MoWSe4 (P-3m1), neutral Se-on-Mo antisite, 36-atom cell by r2SCAN+rVV10 → calculated HOMO-LUMO energy gap ΔE_HL 0.000 eV